one-shot HSE06 on r2SCAN+rVV10 orbitals and geometries gives a free-standing ZrO₂ slab (parent phase: polar orthorhombic Pca21, orientation: (001), cation layers: 6) (polar axis: c, cell area: 27 Å², HF uptake: 1 per face per cell, face labels: as-cut polarization) (remark: not checked against measurements; the film left that phase as it relaxed, and what it became depends on the search; rough, as the bare film leaves this phase) a ΔE per adsorbed HF with respect to the clean film (negative when adsorption is favored) of -2.459 eV.
r2SCAN on r2SCAN+rVV10 geometries gives a free-standing (011) film of 8 cation layers cut from polar orthorhombic (Pca21) HfO2 (polar axis c, with 2 × (O replaced by 2 F) on each face per 37 Å² cell) (remark: not checked against measurements; includes the effect of the field from its faces' net charge; rough, as the bare film leaves this phase) a ΔE_rxn per O exchanged for 2 F (clean-slab reference, HF consumed, H₂O formed, negative if favored) of -2.054 eV.
PBEsol on r2SCAN+rVV10 geometries gives a slab model of the tetragonal Hf₀.₅Zr₀.₅O₂ (100) surface (P42/nmc, free-standing, 8 cation layers) (Miller indices referred to a 3.6 × 3.6 × 5.2 Å cell, alternating Hf and Zr planes, 2 O each replaced by 2 F per surface per 37 Å² cell) (remark: not checked against measurements; it may have no barrier to the lower form; rough, as the bare film leaves this phase; only metastable) a ΔE_rxn per O exchanged for 2 F (clean-slab reference, HF consumed, H₂O formed, negative if favored) of -1.850 eV.